Simulation summary

| Crystal | Symmetry | Theory | Result |
|---|---|---|---|
| K3Al2P3 | P21/m | r²SCAN+rVV10 | mean Bader basin volume V_Bader of K 22.3 Å^3; mean Bader basin volume V_Bader of Al 6.3 Å^3; mean Bader basin volume V_Bader of P 40.6 Å^3 |
| Cs2MgHf2Te6 | C2/m | r²SCAN+rVV10 | mean Bader basin volume V_Bader of Cs 39.5 Å^3; mean Bader basin volume V_Bader of Mg 6.8 Å^3; mean Bader basin volume V_Bader of Hf 15.1 Å^3; mean Bader basin volume V_Bader of Te 46.0 Å^3 |
| K3ScP2 | Ibam | r²SCAN+rVV10 | mean Bader basin volume V_Bader of K 25.1 Å^3; mean Bader basin volume V_Bader of Sc 12.3 Å^3; mean Bader basin volume V_Bader of P 49.6 Å^3 |
| BaPtIn | P213 | r²SCAN | mean Bader basin volume V_Bader of Ba 30.3 Å^3; mean Bader basin volume V_Bader of Pt 34.6 Å^3; mean Bader basin volume V_Bader of In 28.9 Å^3 |
| Zr3NbCu2 | P4/mmm | r²SCAN | mean Bader basin volume V_Bader of Zr 16.4 Å^3; mean Bader basin volume V_Bader of Nb 22.4 Å^3; mean Bader basin volume V_Bader of Cu 19.4 Å^3 |
| NaSmP4O12 | P21/c | r²SCAN | mean Bader basin volume V_Bader of Na 9.0 Å^3; mean Bader basin volume V_Bader of Sm 15.0 Å^3; mean Bader basin volume V_Bader of P 2.8 Å^3; mean Bader basin volume V_Bader of O 16.0 Å^3 |
| Sc2Cu3Al | P63/mmc | r²SCAN | mean Bader basin volume V_Bader of Sc 11.7 Å^3; mean Bader basin volume V_Bader of Cu 18.7 Å^3; mean Bader basin volume V_Bader of Al 12.9 Å^3 |
| TlHg3Sb2Br3 | Pbcm | r²SCAN+rVV10 | mean Bader basin volume V_Bader of Tl 33.1 Å^3; mean Bader basin volume V_Bader of Hg 28.3 Å^3; mean Bader basin volume V_Bader of Sb 30.2 Å^3; mean Bader basin volume V_Bader of Br 36.2 Å^3 |
| Bi2ZnFeO6 | P4mm | r²SCAN+U | mean Bader basin volume V_Bader of Bi 18.4 Å^3; mean Bader basin volume V_Bader of Zn 9.5 Å^3; mean Bader basin volume V_Bader of Fe 7.8 Å^3; mean Bader basin volume V_Bader of O 12.5 Å^3 |
| Ca2In9Sn | P4/mmm | r²SCAN | mean Bader basin volume V_Bader of Ca 14.8 Å^3; mean Bader basin volume V_Bader of In 28.5 Å^3; mean Bader basin volume V_Bader of Sn 27.9 Å^3 |
| KSeF5 | Pnma | r²SCAN | mean Bader basin volume V_Bader of K 19.9 Å^3; mean Bader basin volume V_Bader of Se 11.1 Å^3; mean Bader basin volume V_Bader of F 15.1 Å^3 |
| Ba20RhRu11O48 | Pm | r²SCAN | mean Bader basin volume V_Bader of Ba 23.8 Å^3; mean Bader basin volume V_Bader of Rh 11.1 Å^3; mean Bader basin volume V_Bader of Ru 9.9 Å^3; mean Bader basin volume V_Bader of O 13.9 Å^3 |
| MgCu3 | Pm-3m | r²SCAN | mean Bader basin volume V_Bader of Mg 5.2 Å^3; mean Bader basin volume V_Bader of Cu 15.5 Å^3 |
| Zr4NiCu | I422 | r²SCAN | mean Bader basin volume V_Bader of Zr 18.8 Å^3; mean Bader basin volume V_Bader of Ni 18.6 Å^3; mean Bader basin volume V_Bader of Cu 18.1 Å^3 |
| Er2Mg | I4/mmm | r²SCAN | mean Bader basin volume V_Bader of Er 28.3 Å^3; mean Bader basin volume V_Bader of Mg 27.4 Å^3 |
| Au8ZnIn2 | Immm | r²SCAN | mean Bader basin volume V_Bader of Au 20.3 Å^3; mean Bader basin volume V_Bader of Zn 10.8 Å^3; mean Bader basin volume V_Bader of In 17.0 Å^3 |
| Sc2Br3 | C2/m | r²SCAN+rVV10 | mean Bader basin volume V_Bader of Sc 16.1 Å^3; mean Bader basin volume V_Bader of Br 35.6 Å^3 |
| Ti2Cu3Al3 | Pmmm | r²SCAN | mean Bader basin volume V_Bader of Ti 11.0 Å^3; mean Bader basin volume V_Bader of Cu 16.7 Å^3; mean Bader basin volume V_Bader of Al 13.6 Å^3 |
| Pd2AuTe3 | P-3m1 | r²SCAN | mean Bader basin volume V_Bader of Pd 18.5 Å^3; mean Bader basin volume V_Bader of Au 24.1 Å^3; mean Bader basin volume V_Bader of Te 26.9 Å^3 |
| CsCdAsS3 | P21/c | r²SCAN+rVV10 | mean Bader basin volume V_Bader of Cs 39.0 Å^3; mean Bader basin volume V_Bader of Cd 19.6 Å^3; mean Bader basin volume V_Bader of As 20.2 Å^3; mean Bader basin volume V_Bader of S 32.2 Å^3 |
| C16H17NO4 | P21 | r²SCAN+rVV10 | mean Bader basin volume V_Bader of C 9.7 Å^3; mean Bader basin volume V_Bader of H 5.4 Å^3; mean Bader basin volume V_Bader of O 17.7 Å^3; mean Bader basin volume V_Bader of N 13.0 Å^3 |
| Sc3Si | Pnma | r²SCAN | mean Bader basin volume V_Bader of Sc 17.4 Å^3; mean Bader basin volume V_Bader of Si 35.4 Å^3 |
| Li2TlLaO4 | I-42m | r²SCAN | mean Bader basin volume V_Bader of Li 3.2 Å^3; mean Bader basin volume V_Bader of Tl 17.2 Å^3; mean Bader basin volume V_Bader of La 18.9 Å^3; mean Bader basin volume V_Bader of O 15.3 Å^3 |
| CaLa5Se8 | I-4 | r²SCAN+rVV10 | mean Bader basin volume V_Bader of Ca 14.1 Å^3; mean Bader basin volume V_Bader of La 21.5 Å^3; mean Bader basin volume V_Bader of Se 30.9 Å^3 |
| C12H5Cl2F4Hg2NO2 | P21 | r²SCAN+rVV10 | mean Bader basin volume V_Bader of F 15.5 Å^3 |
| Hf4C2Bi | R-3m | r²SCAN | mean Bader basin volume V_Bader of Hf 16.0 Å^3; mean Bader basin volume V_Bader of C 14.6 Å^3; mean Bader basin volume V_Bader of Bi 29.1 Å^3 |
| MnIr6In5 | Cmmm | r²SCAN | mean Bader basin volume V_Bader of Mn 10.3 Å^3; mean Bader basin volume V_Bader of Ir 19.8 Å^3; mean Bader basin volume V_Bader of In 13.4 Å^3 |
| Sr3LaTi4O12 | Amm2 | r²SCAN+U | mean Bader basin volume V_Bader of Sr 15.5 Å^3; mean Bader basin volume V_Bader of La 17.5 Å^3; mean Bader basin volume V_Bader of Ti 6.8 Å^3; mean Bader basin volume V_Bader of O 12.4 Å^3 |
| Ag3Te2 | P4mm | r²SCAN+rVV10 | mean Bader basin volume V_Bader of Ag 18.8 Å^3; mean Bader basin volume V_Bader of Te 32.7 Å^3 |
| AgAu3 | P63/mmc | r²SCAN | mean Bader basin volume V_Bader of Ag 15.2 Å^3; mean Bader basin volume V_Bader of Au 18.3 Å^3 |
| Mg2ScCr3S8 | R-3m | r²SCAN | mean Bader basin volume V_Bader of Mg 6.4 Å^3; mean Bader basin volume V_Bader of Sc 9.8 Å^3; mean Bader basin volume V_Bader of Cr 9.9 Å^3; mean Bader basin volume V_Bader of S 27.6 Å^3 |
| Sc3AgGa2 | P4/mmm | r²SCAN | mean Bader basin volume V_Bader of Sc 12.2 Å^3; mean Bader basin volume V_Bader of Ag 26.5 Å^3; mean Bader basin volume V_Bader of Ga 25.8 Å^3 |